Simulation summary

Calculations on FrRb5Zn2O5 (Cm, No. 8) with r²SCAN yield an effective electron mass m*_e (∥ [101]) of 0.34 mₑ, an electron effective mass along the b axis of 0.37 mₑ and an electron effective mass along a direction 2° from [10−1] of 0.43 mₑ. With r²SCAN, we obtain for Ti4PdAl (P4/mmm, No. 123) a σ_abs/V for a small spherical nanoparticle in water at λ = 400–700 nm of 15 μm²/μm³ and a σ_abs/V for a small spherical nanoparticle in water at λ = 700–1350 nm of 3.6 μm²/μm³.